Computed values

## strontium rhodium platinum silicide Sr2RhPt3Si4 [No. 115], neutral missing Pt atom (v_Pt) (4-fold site), 30-atom supercell
r²SCAN results
mean density of states in a window of roughly ±0.4 eV centred on EF: 0.455 states/eV per atom

## pentatantalum trisilicide [No. 69], Co replacing Si (Co_Si) (site 1 of 3), 1/12 substitution
r²SCAN results
mean density of states in a window of roughly ±0.4 eV centred on EF: 0.389 states/eV per atom

## hafnium antimonide Hf3Sb [No. 82], (1 1 0) facet, 15.7 Å thin film
HSE03 results
theoretical band gap: 0.00 eV

## CuGe2P3 [No. 44], neutral missing Cu atom (v_Cu), 30-atom supercell
GGA-PBEsol results
mean density of states in a window of roughly ±0.4 eV centred on EF: 0.137 states/eV per atom

## Fe-Co-Pd compound Fe2Co3Pd2 [No. 12]
HISS results
remark: doubtful: it relaxed to a cell whose proportions differ from the given one's by over 8%
mean density of states in a window of roughly ±0.4 eV centred on EF: 0.279 states/eV per atom
spin polarization near the Fermi level: -23.55 %
maximum atom-resolved spin moment: 3.429 μ_B

## V-W compound VW8 [No. 139], (1 0 0) facet, 9.4 Å thin film
GGA-PBEsol results
E_surf: 4.32 J m⁻²

## Sr-Ni compound Sr2Ni3 [No. 64], (1 1 0) facet, 6.7 Å thin film
HSE06 results
mean density of states in a window of roughly ±0.4 eV centred on EF: 0.515 states/eV per atom

## Au5Zn2 [C2/c], (001) surface, 7.3 Å film
HSE06 results
workfunction: 4.89 eV

## Ge3Se4 [C2/m], (010) surface, 9.3 Å film
GGA-PBEsol results
workfunction: 5.02 eV

## niobium tungsten vanadium sulfide NbWV2S8 [No. 156]
rVV10 results
mean density of states in a window of roughly ±0.4 eV centred on EF: 0.414 states/eV per atom
spin polarization near the Fermi level: -21.11 %
maximum atom-resolved spin moment: 0.837 μ_B

## K-Ba-Bi compound KBaBi, (11-20)-oriented slab, about 12 Å thick, with rubidium in place of the outermost potassium
HSE06 results
electron affinity (EA): 2.22 eV

## Ta-Ru-Pt compound Ta2RuPt [No. 12], (0 0 1) facet, 9.7 Å thin film
AM05 results
theoretical band gap: 0.00 eV